r2SCAN meta-GGA run on bismuth copper nickel oxide BiCu3Ni4O12 in Im-3 finished: volume = 9.3 Å^3/atom
r2SCAN meta-GGA run on ZnIn2SiN4 in I-42m finished: density = 6.18 g cm⁻³, signed distance to the hull of all other phases (positive above) = 66 meV per atom, atomization energy per atom = 4.23 eV atom⁻¹
r2SCAN meta-GGA run on L12 MnPt3 in Pm-3m finished: density = 17.80 g cm⁻³, signed distance to the hull of all other phases (positive above) = -37 meV per atom, atomization energy per atom = 5.58 eV atom⁻¹, electronic DOS g(E_F) = 0.72 per eV per atom
r2SCAN+D4 run on HfAsTe in Immm finished: volume = 23.2 Å^3/atom
diffusion Monte Carlo on cohesion (with LDA's fixed nodes, against r2SCAN+rVV10) run on SrAlSiN3 in P21 finished: DMC correction to E_coh = -0.16 eV atom⁻¹
the RPA on a reaction (on r2SCAN's orbitals, with some energies from r2SCAN) run on manganese iron phosphide MnFeP2 in Pmc21 (remark: from its rivals) finished: RPA average voltage vs. Li down to 0.05 V = 0.74 V
r2SCAN meta-GGA run on copper cobalt oxide Cu2CoO4 in Fd-3m finished: magnetic moment = 0.10 μ_B/atom
r2SCAN meta-GGA run on BaSr2AlO4F in I4/mcm finished: bulk modulus K = 100 GPa